MnIn2HfO6 (R3, No. 146), point defect V_In^× (site 2 of 2), 40-atom supercell / PBEsol0 (remark: doubtful) / calculated widest gap near the Fermi level: 2.636 eV
Fe3GaAl (R-3m, No. 166) / PBEsol / formation energy: -0.16 eV per atom
Ge8SSe6Te (P1, No. 1), point defect Li_i^×, 32-atom supercell / PBEsol / largest shift of a host atom: 0.426 Å
Ni2ZrGe2 (I4/mmm, No. 139), (100)-oriented surface, film thickness 7.6 Å / HSE06 / work function: 4.48 eV
wolframite InTaO4 (P2/c), Tl substituting for In, 12.5% Tl / r2SCAN+D3(BJ)-ATM+SOC / calculated widest gap near the Fermi level: 3.682 eV / calculated gap between filled and empty levels: 3.682 eV
Sc5Zn4Al (P4/mmm, No. 123) / PET-OMat-S (machine-learned potential) / formation energy: -0.40 eV per atom
CaTi2O4 (Cmcm), Ga substituting for Ti, 1 in 12 / r2SCAN / substitution energy: 3.20 eV
TiRu2RhAl2 (P4mm, No. 99) / r2SCAN / lattice constant a: 3.028 Å / lattice constant c: 8.967 Å / density: 8.220 g/cm³ / mean distance to the nearest neighbour: 2.585 Å / mean distance from Ti to its 14 nearest neighbours: 2.801 Å
Tl2Cu2SnSe4 (Fmm2, No. 42), (110)-oriented surface, film thickness 4.0 Å / PBEsol / surface energy: 0.27 J/m²
SrCuSF (P4/nmm, No. 129), (100)-oriented surface, film thickness 9.7 Å / PBEsol / electron affinity: 2.15 eV
rhombohedral graphite (C) (R-3m, No. 166), point defect Li_C, 1 out of 64 / r2SCAN+rVV10 (remark: doubtful) / calculated gap between filled and empty levels: 0.131 eV
HNiOCl (R3m, No. 160), (010)-oriented surface, film thickness 8.1 Å / HISS (remark: doubtful: the result may have an error that comes from the set-up or the analysis) / largest spin moment on one atom: 1.739 μB
TaRu2Pt (P4/mmm, No. 123), point defect Ta_Ru^×, 32-atom supercell / HSE06 / density of states within about 0.4 eV of the Fermi level: 0.458 states/eV per atom
V2Sn2S5Se3 (Cm, No. 8) / rVV10 / volume: 22.6 Å³ per atom
Nb2Mo2S5Se3 (P1), Te substituting for Se (site 1 of 3), 1 in 6 / rVV10 / density of states within about 0.4 eV of the Fermi level: 0.614 states/eV per atom
MgZn3In4As4Se4 (R3m, No. 160) / r2SCAN / calculated band gap: 0.72 eV